Within DFT (r2SCAN), Fe_i in amorphous HfO$_2$ (q = +3, midgap Fermi level, mean over the most stable site in each supercell) (remark: not checked against measurements; a learned potential made the glass; the glass settled further in some cells) is found to have a solution energy (against bulk Fe) of 1.08 eV and a solution energy (against a free Fe atom) of -3.55 eV.
A defect pair of fluorine replacing oxygen and an oxygen vacancy in cubic Y$_2$O$_3$ (charge 0, spin 1/2, about C1 symmetry, nucleus: O with 4 Y at 2.21 to 2.29 Å, 4.4 Å from the atom with the most spin) was studied in r2SCAN on HSE06 geometries (remark: the sign means little, as η is near 1), where its quadrupole coupling eQVzz/h of ¹⁷O equals 1.14 MHz.
Within RPBE ΔSCF on r2SCAN+rVV10 geometries, a surface Ti atom (bonded to 5 N, and to N of the adsorbate; 1.1 Å below the adsorbate-free surface's top heavy atom; one of 2 alike) beside adsorbed atomic N on (111) face of TiN with NH filling all positions of the missing next nitrogen layer (adsorbed at a surface density of 1.08 × 10¹⁴ per cm²) (remark: its lab check passed, but had no case like this; an idealized termination; a bond of the surface opens) is found to have a core-level Ti 2p3/2 binding-energy shift (relative to the substrate's own line) of -0.03 eV.
A C atom (bonded to 2 C and Si) of intact adsorbed SiPh(OMe)3 on amorphous Al$_2$O$_3$ bearing 7.2 OH groups per square nanometer (adsorbed at a surface density of 0.45 × 10¹⁴ per cm²) was studied in HSE06 ΔSCF on r2SCAN+rVV10 geometries (remark: not checked against measurements; one small patch, and a learned potential made the glass; the surface is metastable, as it has a lower form), where its core-level C 1s binding-energy shift (relative to C bonded to 2 C and Si in gaseous SiPh(OMe)3) equals 0.19 eV.
Within transition-state theory on PBEsol with r2SCAN+rVV10's prefactor, a single Sb adatom on Nb(110) (remark: the same calculation in r2SCAN+rVV10 missed its lab check on barriers) is found to have a rate per path of hopping in the easiest direction (25 °C) of 220000 s⁻¹, a rate per path of hopping in the easiest direction (100 °C) of 5.3e+06 s⁻¹, a rate per path of hopping in the easiest direction (250 °C) of 2e+08 s⁻¹ and a rate per path of hopping in the easiest direction (400 °C) of 1.5e+09 s⁻¹.
Within optB88-vdW//rev-vdW-DF2, the reaction Hf(NH2)CpCl* → Hf(HCl)Cp(NH)* on Hf/N-terminated HfN(100) (remark: this method puts whole depositions too far uphill) is found to have a reaction energy (each species adsorbed separately) of 3.18 eV.
the cleavage of the Si–O bond by H$_3$PO$_4$ in water for the Si(OSiH$_3$)$_2$(OCH$_3$)-OSiH$_3$ cluster model of SiO$_2$ (1 M etchant, 3 more waters treated explicitly, associative channel) was studied in PBE0-D3(BJ)/SMD//B3LYP-D4 (remark: this method missed its lab check), where its Gibbs energy of the reactant complex relative to the separated reactants (25 °C) equals 20.9 kJ/mol, its Gibbs energy of the first transition state relative to the separated reactants (Si-O forms, 25 °C) equals 59.6 kJ/mol, its Gibbs energy of the first intermediate relative to the separated reactants (adduct, 25 °C) equals 51.3 kJ/mol, its Gibbs energy of the second transition state relative to the separated reactants (H transfer, 25 °C) equals 73.4 kJ/mol, its Gibbs energy of the second intermediate relative to the separated reactants (adduct, 25 °C) equals 70.0 kJ/mol and its Gibbs energy of the third intermediate relative to the separated reactants (adduct, 25 °C) equals 74.7 kJ/mol.
Within PBEsol on r2SCAN geometries, vacancy-mediated magnesium diffusion in orthorhombic RhSi in Pnma (Si-site species + V_Si pair, cell setting with b < a < c) (remark: the same calculation in r2SCAN missed its lab check) is found to have an activation energy of diffusion at a fixed vacancy concentration of 0.80 eV.
Within HSE06 ΔSCF on r2SCAN+rVV10 geometries, an F atom (bonded to Si; F-Si 1.59 Å; one of 2 alike) of intact adsorbed SiF4 on hydroxyl-covered monoclinic HfO$_2$(001) with a bridging OH density of 7.6 × 10¹⁴ cm⁻² (adsorbed at a surface density of 0.95 × 10¹⁴ per cm²) (remark: not checked against measurements) is found to have a core-level F 1s binding-energy shift (relative to F bonded to Si in gaseous SiF4) of -3.32 eV.
Within r2SCAN+rVV10//rev-vdW-DF2, the elementary step COOH* → CO* + OH* on the Al-terminated D0₂₃-ZrAl$_3$(110) slab (remark: the same calculation in rev-vdW-DF2 missed its lab check) is found to have an activation barrier from the adsorbed reactant of 0.93 eV.
Re on Co's site in CoSi2 in Fm-3m was studied in DFT (r2SCAN), where its Bader charge of Re equals -1.30 e, its magnetic moment of Re equals 0 μB, its relaxation volume equals 8.9 Å³ and its shortest Re-Si distance equals 2.35 Å.
Within RPBE//r2SCAN+rVV10, the reaction H(g) + SiH2Cl* → SiH2* + HCl(g) (abstraction by a radical) at a surface C atom on otherwise H-passivated C(111) diamond surface (next to an H-covered C atom, in-plane cell area 0.88 nm²) (remark: not checked against measurements) is found to have an adsorption energy before reaction (negative if bound) of 0.08 eV, a reaction energy (from the separated reactants to the separated products) of -0.36 eV, a reaction energy (from the separated reactants to the adsorbed products, before desorption) of -0.31 eV and a desorption energy of the gaseous product of -0.05 eV.
Within RPBE, titanium at the coincidence-lattice interface of iridium (111) with the tantalum-terminated (0001) face of WC-type TaN (one solute atom per 1.02 nm², with TaN strained 2.7% and 2.7% to fit a 16:13 surface-cell match at 13.9° rotation) (remark: the same calculation in r2SCAN missed its lab check; an idealized interface, with no sites tried inside the TaN; the conductor would break within itself first) is found to have a Rice-Wang change in the work of separation per solute atom (negative if embrittling) (solute on the TaN fracture surface) of 2.27 eV.
Al diffusion along the coherent interface of Cu(111) with two sheets of h-BN (1:1 coincidence cell, rotation angle 0°, BN strained by 0.7% and 0.7%) was studied in RPBE+D4 (remark: the same calculation in r2SCAN missed its lab check; an idealized interface), where its activation energy including any defect formation (along [-101]) equals 1.95 eV, its activation energy including any defect formation (along [1-21]) equals 1.95 eV, its activation energy in the easiest direction minus the bulk's equals -0.49 eV and its activation energy in the easiest direction minus the bulk's, plus the segregation energy equals -0.59 eV.
Within LAK with a full core hole on r2SCAN geometries, an O atom (neighbours Ga at 1.93 Å (which has 5 O), Ga at 1.99 Å (5 O), In at 2.26 Å (6 O), In at 2.27 Å (6 O); 1.67 Å from the defect) at an O vacancy (charge +2; the missing O was bonded to 3 Ga; nearest metals Ga at 1.6 Å, Ga at 2.1 Å, Ga at 2.7 Å, Ga at 2.7 Å and In at 3.2 Å) in InGaZnO$_4$ (amorphous, quench rate = 3 K/ps) (broadening = 1 eV, energy calibrated to expt. ZnO peak) (remark: such values missed their lab check; a learned potential made the glass; includes a lasting rearrangement of the glass) is found to have an onset of the O K-edge absorption (where the cross-section reaches 0.25 Mb) of 532.10 eV, a centroid of the O K-edge absorption (over 528 to 548 eV) of 538.89 eV, a peak energy of the O K-edge absorption (1st of 2 peaks) of 533.8 eV and a peak energy of the O K-edge absorption (2nd of 2 peaks) of 540.9 eV.
Within r2SCAN with half a core hole, an O atom (of a hydroxyl; neighbours Ga at 1.87 Å (which has 4 O), In at 2.24 Å (6 O), Zn at 2.49 Å (4 O); H at 0.973 Å; 0.97 Å from the defect) at interstitial H (charge +1; as a hydroxyl; nearest metals Ga at 2.3 Å, Ga at 2.6 Å, In at 2.7 Å, Zn at 3.0 Å and Ga at 3.2 Å) in amorphous In-Ga-Zn oxide (In:Ga:Zn = 1:4:1) (1 eV broadening, energy scale calibrated to ZnO's measured peak) (remark: not checked against measurements; a learned potential made the glass) is found to have a peak cross-section of the O K-edge absorption (1st of 2 peaks) of 1.20 Mb and a peak cross-section of the O K-edge absorption (2nd of 2 peaks) of 1.32 Mb.